compound  case  theory  remark  298 K enthalpy referenced to the isolated reactants [kJ mol⁻¹]
product complex (PC) for the ligand exchange SiF4(g) + Al(CH3)2Cl(g) → SiClF3(g) + Al(CH3)2F(g)  spin multiplicity 1  PW6B95-D3(BJ)//ωB97X-D3(BJ)  not checked against measurements  2.4
entrance-channel complex of the gas-phase SnCl2 + N2H4 → Sn(NH2NH)Cl + HCl protolysis  spin multiplicity 1  PW6B95-D3(BJ)//ωB97X-D3(BJ)  not checked against measurements  -96.1
reactant complex of the gas-phase reaction Hf(N(CH3)2)3Cp + Si(NH2)4 → Hf(NHSi(NH2)3)(N(CH3)2)3 + CpH  singlet; second reactant: a molecular model of an amino group; surface modeled: silicon nitride  PBE0-D3(BJ)//ωB97X-D3(BJ)  not checked against measurements  -27.1
reactant complex of the gas-phase ligand exchange Ni(tmeda)Cl2 + AlH3 → NiH(tmeda)Cl + AlH2Cl  triplet; tmeda: tetramethylethylenediamine  PW6B95-D3(BJ)//ωB97X-D3(BJ)  not checked against measurements  -98.0
gas-phase ligand-exchange intermediate (reactants ScCl3 + AlI3, products ScCl2I + AlClI2)  singlet, both breaking and forming bonds present  r2SCAN-D4//ωB97X-D3(BJ)  not checked against measurements  -146.4
reactant complex of the gas-phase reaction Mo(MeCp)(CO)2(NO) + Si(OH)4 → Mo(OSi(OH)3)(CO)2(NO) + MeCpH  singlet; second reactant: a molecular model of a silanol, in a model with no Si-H; surface modeled: silica; MeCpH: 1-methylcyclopentadiene  ωB97M-V//ωB97X-D3(BJ)  not checked against measurements  -29.9
the product complex of the gas-phase abstraction Ti(CH3)Cl3 + H → Ti(CH3)Cl2 + HCl  doublet  ωB97M-V//ωB97X-D3(BJ)  not checked against measurements  -78.3
pre-reaction complex for the gas-phase reaction MoOCl4 + SiH(OSiH3)3 → MoO(Si(OSiH3)3)Cl3 + HCl  singlet; second reactant: a molecular model of a hydride; surface modeled: silica  r2SCAN-D4//ωB97X-D3(BJ)  not checked against measurements  -34.8
reactant complex of the gas-phase ligand exchange Nb((CH3)3CN)(N(CH3)2)3 + Al(CH3)3 → Nb((CH3)3CN)(N(CH3)2)2(CH3) + Al(N(CH3)2)(CH3)2  spin multiplicity 1  PBE0-D3(BJ)//ωB97X-D3(BJ)  not checked against measurements  -101.1
pre-reaction adduct for gas-phase formation of Si(OH)(OSiH3)3 and N(CH3)3 from HN(CH3)2 and Si(OCH3)(OSiH3)3  singlet; second reactant: a molecular model of a methoxy group; surface modeled: silica  ωB97M-V//ωB97X-D3(BJ)  not checked against measurements  -29.3
product complex (PC) for the ligand exchange SiH2I2(g) + Al(C2H5)3(g) → SiHI2CH2CH3(g) + AlH(C2H5)2(g)  spin multiplicity 1  PW6B95-D3(BJ)//ωB97X-D3(BJ)  not checked against measurements  -68.4
product complex of the gas-phase reaction WF6 + Si(OH)(OSiH3)3 → W(OSi(OSiH3)3)F5 + HF  singlet; second reactant: a molecular model of a lone silanol; surface modeled: silica  PW6B95-D3(BJ)//ωB97X-D3(BJ)  not checked against measurements  -51.0
complex between the products VCl3 and HCl of the gas-phase VCl4 + H abstraction reaction  triplet state  PBE0-D3(BJ)//ωB97X-D3(BJ)  not checked against measurements  -196.1
pre-reactive complex of the abstraction Al(CH3)2Cl + Cl → Al(CH2)(CH3)Cl + HCl in the gas phase  S = 1/2  r2SCAN-D4//ωB97X-D3(BJ)  not checked against measurements  -210.6
reactant complex of the gas-phase protolysis Ni(acac)2 + CH3OH → Ni(CH3O)(acac) + Hacac  triplet; Hacac: acetylacetone (enol), acac: acetylacetonate  PW6B95-D3(BJ)//ωB97X-D3(BJ) (ωB97X-V for some structures)  not checked against measurements; a ground state's spin is unsure  -53.3
gas-phase ligand-exchange intermediate (reactants SiBr4 + AlH(CH3)2, products SiHBr3 + Al(CH3)2Br)  singlet, both breaking and forming bonds present  ωB97M-V//ωB97X-D3(BJ)  not checked against measurements  -9.2
entrance-channel complex of the gas-phase BCl3 + NH3 → BCl2NH2 + HCl protolysis  spin multiplicity 1  PBE0-D3(BJ)//ωB97X-D3(BJ)  not checked against measurements  -106.0
reactant complex of the gas-phase reaction HfCp2Cl2 + SiF(OH)(OSiH3)2 → Hf(OSiF(OSiH3)2)CpCl2 + CpH  singlet; second reactant: a molecular model of a silanol beside a fluoride; surface modeled: silica  PBE0-D3(BJ)//ωB97X-D3(BJ)  not checked against measurements  -43.4
intermediate of the gas-phase ligand exchange Rh(C2H4)2Cp + AlCl3 → Rh(C2H4)2Cl + AlCpCl2  singlet, both breaking and forming bonds present  ωB97M-V//ωB97X-D3(BJ)  not checked against measurements  -22.0
reactant complex of the gas-phase reaction Hf(CH3O)(MeCp)2(CH3) + HOSiH2OSiH2OH → Hf(OSiH2OSiH2OH)(CH3O)(MeCp)2 + CH4  singlet; second reactant: a molecular model of a pair of neighbouring silanols; surface modeled: silica  ωB97M-V//ωB97X-D3(BJ)  not checked against measurements  -58.9
the reactant complex of the gas-phase oxidative addition RhCl(CO) + HI → RhHClI(CO)  triplet  ωB97M-V//ωB97X-D3(BJ)  not checked against measurements  -44.8
the reactant complex of the gas-phase reaction MoOCl4 + SiF(OH)(OSiH3)2 → MoO(OSiF(OSiH3)2)Cl3 + HCl  singlet; second reactant: a molecular model of a silanol beside a fluoride; surface modeled: silica  PBE0-D3(BJ)//ωB97X-D3(BJ)  not checked against measurements  -61.5
entrance-channel complex of the gas-phase CuCl + H2O2 → Cu(OOH) + HCl protolysis  spin multiplicity 1  PBE0-D3(BJ)//ωB97X-D3(BJ)  not checked against measurements  -94.7
reactant complex for gas-phase oxidative addition of H2 to RhCl(PF3) to give RhH2Cl(PF3)  triplet state  r2SCAN-D4//ωB97X-D3(BJ)  not checked against measurements  -20.0